Simulation summary

## Be2SnSiP4 (space group I-4, #82)
DFT-PBEsol results
directionally averaged hole effective mass (harmonic mean): 0.258 m0
VRH shear modulus G: 58.55 GPa
VRH Young's modulus: 143.5 GPa
elastic constant C11: 145.1 GPa
elastic constant C12: 58.25 GPa

## HfPtSe3Te (space group P3m1, #156), -0.75% equibiaxial strain in (0001)
r2SCAN+D3(BJ) results
remark: without LO-TO splitting
highest optical phonon frequency at Γ: 224 cm-1

## digallium trisulfide (space group Imm2, #44)
hybrid DFT (HSE06) results
computed band gap: 2.6 eV
experiment: Ga2S3 (Cc): band gap 3.4 eV

## ScInN2 (space group Pmmn, #59), P = 4 GPa
DFT-PBEsol results
cell volume per atom: 12 A^3/atom

## YCuOSe (space group P4/nmm)
DFT-PBEsol results
lowest zone-center optical phonon frequency (negative if imaginary): 57.43 cm-1
one-third of the trace of the high-frequency dielectric tensor: 8.357
isotropically averaged refractive index n(λ → ∞): 2.891

## YCo2Sn (space group I4/mmm, #139), in the YRh2Sn lattice
hybrid DFT (HSE06) results
lowest zone-center optical phonon frequency (negative if imaginary): 118.2 cm-1

## Cd5SeTe4 (space group I-4)
PET-OMAD-S (machine-learned potential) results
elastic constant C44: 19.07 GPa
Poisson's ratio (Hill): 0.356
longitudinal sound velocity vl (polycrystalline): 3.213 km/s
vt (polycrystal): 1.521 km/s
Debye temperature derived from elastic moduli: 158.9 K

## ZnGa2ZrN4 (space group I-4, #82)
SevenNet-0+D3(BJ) (machine-learned potential) results
bulk modulus K: 159 GPa